DFT results

r²SCAN gives Ca6SeS5 (space group C2/m) an elastic Debye temperature of 442.5 K.

r²SCAN gives Ca4Ir4Ru3Au (space group P2/m) an elastic Debye temperature of 268.4 K.

GGA-PBEsol predicts that CoPdAs6 (space group C2/m) has an elastic Debye temperature of 374.1 K.

HSE gives Zr4Rh4Sb3As (space group P-43m) an elastic Debye temperature of 359.4 K.

GGA-PBEsol predicts that HfTiMoCu (space group P4mm) has an elastic Debye temperature of 302.6 K.

GGA-PBEsol predicts that Ga3AlP2As2 (space group Fmm2) has an elastic Debye temperature of 389.0 K.

GGA-PBEsol predicts that Y3Cu4Zn2 (space group C2/m) has an elastic Debye temperature of 239.9 K.

GGA-PBEsol predicts that CaZrAs2O8 (space group C2/m) has an elastic Debye temperature of 410.2 K.

GGA-PBEsol gives Pd4Ni2Ge2Si (space group Amm2) an elastic Debye temperature of 347.4 K.

GGA-PBEsol gives Nb5Co4Ru2Pt (space group Imm2) an elastic Debye temperature of 287.6 K.

SOGGA predicts that SrPb2Te3 (space group P-3m1) has an elastic Debye temperature of 185.4 K.

MACE-MPA-0 (machine-learned potential) gives Ag2Co2TeO6 (space group C2/m) an elastic Debye temperature of 267.9 K.

GGA-PBEsol gives MgAg2GeSe4 (space group I-4) an elastic Debye temperature of 192.0 K.

PET-OMAD-S (machine-learned potential) gives CuRu5Pt2Zn2 (space group C2) an elastic Debye temperature of 376.3 K.

GGA-PBEsol gives YAuSi (space group Cmc21) an elastic Debye temperature of 280.0 K.

GGA-PBEsol predicts that NiPS (space group P21/c) has an elastic Debye temperature of 485.5 K.

PET-OMat-S+D3(BJ) (machine-learned potential) predicts that YBiV2O8 (space group I-4m2) has an elastic Debye temperature of 395.2 K.

PET-OMat-S (machine-learned potential) predicts that CaPb4TeSe4 (space group I4/m) has an elastic Debye temperature of 188.7 K.

MACE-MPA-0 (machine-learned potential) predicts that FeMn2Pd2Ni3 (space group P2/m) (remark: not the ground state) has an elastic Debye temperature of 397.0 K.

GGA-PBEsol predicts that Sr2Ir2Sn (space group C2/c) has an elastic Debye temperature of 226.0 K.

LDA predicts that Sc2AsPO6 (space group R3m) has an elastic Debye temperature of 408.6 K.

GGA-PBEsol predicts that Cu2CdSiS4 (space group I-42m) has an elastic Debye temperature of 334.2 K.

r²SCAN predicts that RuSnPb7 (space group P-6) has an elastic Debye temperature of 102.0 K.

MACE-MPA-0 (machine-learned potential) predicts that Hf3Nb3SnSi (space group R-3) has an elastic Debye temperature of 316.3 K.

GGA-PBEsol gives HfV2O6 (space group C2/m) an elastic Debye temperature of 379.1 K.

GGA-PBEsol predicts that K4AuBr2Cl (space group P2/m) has an elastic Debye temperature of 156.1 K.

SevenNet-l3i5 (machine-learned potential) predicts that Rh4Cu3NiAl4 (space group Amm2) has an elastic Debye temperature of 229.7 K.

SevenNet-0 (machine-learned potential) predicts that Pt3RhNi2Al6 (space group I4mm) has an elastic Debye temperature of 242.2 K.

r²SCAN gives Ga4SiGeSe2 (space group I-4) an elastic Debye temperature of 320.1 K and a hole mass (harmonic mean over directions) of 0.170 m_e.

MACE-MPA-0 (machine-learned potential) predicts that Fe5Co3NiPd (space group Cm) has an elastic Debye temperature of 399.2 K.

GGA-PBEsol predicts that SrPtAuAl5 (space group Imm2) has an elastic Debye temperature of 343.5 K.

HSE predicts that Rh3Sn (space group Fmmm) has an elastic Debye temperature of 360.8 K.